Computed values

According to HSE06, a fluorine–scandium defect pair (F(i)–Sc(Si)) in 4H-SiC (4H polytype, quasi-cubic silicon site, +1 charge state, spin-1/2, approximately Cs symmetry) has a sum of C atomic spin populations of 0.86 electrons, a sum of F atomic spin populations of 0.02 electrons, a sum of Sc atomic spin populations of 0.09 electrons and a sum of Si atomic spin populations of 0.03 electrons.